First-principles data

Formula, Symmetry, Theory, Result
WB₃P₅, "P6₃mc, hexagonal", DFT (r2SCAN), theoretical band gap volume deformation potential 0.56 eV; hydrostatic pressure coefficient of E_g -3.4 meV per GPa; theoretical direct-gap volume deformation potential a_V -1.67 eV
PbPtF₆, "R3̄m, rhombohedral", DFT (r2SCAN), theoretical band gap volume deformation potential 0.75 eV; hydrostatic pressure coefficient of E_g -11.2 meV per GPa; theoretical direct-gap volume deformation potential a_V -1.18 eV
Ca₃BN₃, "P4/mmm, tetragonal", DFT (r2SCAN), theoretical band gap volume deformation potential -0.18 eV; hydrostatic pressure coefficient of E_g 2.0 meV per GPa; theoretical direct-gap volume deformation potential a_V -0.22 eV
MoSBr, F-43m, r2SCAN+rVV10, theoretical band gap volume deformation potential -1.87 eV; hydrostatic pressure coefficient of E_g 29.1 meV per GPa; theoretical direct-gap volume deformation potential a_V -1.67 eV
KAgO₂, "Cmcm, orthorhombic", r2SCAN+rVV10, theoretical band gap volume deformation potential 0.58 eV; hydrostatic pressure coefficient of E_g -27.1 meV per GPa; theoretical direct-gap volume deformation potential a_V 0.44 eV
Cu2PtCl6, C2/m, r2SCAN+rVV10, theoretical band gap volume deformation potential 0.93 eV; hydrostatic pressure coefficient of E_g -58.0 meV per GPa; theoretical direct-gap volume deformation potential a_V 1.34 eV; relative gain in the moments on expanding the lattice by 1% in volume 0.13 %
Cs₂PdI₂Br₄, "I4/mmm, tetragonal", r2SCAN+rVV10, theoretical band gap volume deformation potential 3.63 eV; hydrostatic pressure coefficient of E_g -239.5 meV per GPa; theoretical direct-gap volume deformation potential a_V 2.55 eV
Rb₇LiC₄₈Cl₈, "Pm, monoclinic", r2SCAN+rVV10, theoretical band gap volume deformation potential 0.31 eV; hydrostatic pressure coefficient of E_g -9.9 meV per GPa
Cs2CdI4, I-42m, r2SCAN+rVV10, theoretical band gap volume deformation potential 0.22 eV; hydrostatic pressure coefficient of E_g -25.8 meV per GPa; theoretical direct-gap volume deformation potential a_V 0.22 eV